DFT results

Ca7SiN6 (space group Pbcn, no. 60); r²SCAN; net magnetization: 0.0 μ_B/atom
Ce3In (space group Pm-3m, no. 221); r2SCAN+rVV10; D_calc: 7.82 g/cm3; decomposition energy (negative if stable): -21 meV per atom; atomisation energy per atom: 4.23 eV per atom; N(EF): 1.88 per eV per atom
Ag6MgF12 (space group R-3), neutral Ag vacancy, Ag-rich; r2SCAN+rVV10; formation energy: 1.7 eV
Ta8Zn (space group I4/mmm), (301) surface, slab: large; r²SCAN; O adsorption energy (r2SCAN): -2.969 eV